Simulation summary

Ca4SbAsSe (P3m1, trigonal) by PW91 (remark: doubtful: it includes the strain energy of another functional's geometry) => energy of mixing from Ca4Sb2Se and Ca4As2Se in the P-6m2 structure -0.186 meV/atom